Calculated properties

crystal; symmetry; functional; net magnetic moment μ [μ_B/atom]
Cr1 O4 Re1; C2/m; PBE; 0.00